Calculated properties

AsAu4Cs2P [No. 38]; PBEsol0 (remark: doubtful: it includes the strain energy of another functional's geometry); ΔE_mix vs. Cmcm CsAu2P and Cmcm CsAu2As: 3.676 meV per atom